Task: estimate the r2SCAN meta-GGA result for orthorhombic IrV ([010] axis strained uniaxially by -1.2%).
Answer: first-shell Ir bond distance (max.) 2.923 Å and strain averaged over the two transverse directions 0.396 %